We ran anisotropic Eliashberg theory in r2SCAN on B2 NiGa [Pm-3m, #221] (spin-orbit: if heavy) and found that its anisotropic Migdal–Eliashberg critical temperature T_c (r²SCAN, SOC-corrected where applicable) is 1.3 K.